{"compound": "bixbyite indium sesquioxide", "system": "magnesium-titanium pair (Mg_In–Ti_In), charge +1, spin 1/2, on the In site with 6 O at a mean 2.18 Å and the In site with 6 O at a mean 2.19 Å, about C1 symmetry, nucleus: In with 5 O at 2.10 to 2.20 Å, 2.63 Å from the atom with the most spin", "method": "r2SCAN on HSE06 geometries", "remark": "a lower, rearranged state exists", "¹¹⁵In nuclear quadrupole coupling constant [MHz]": 161, "spin density integrated over the atom's Voronoi cell [electrons]": -0.002}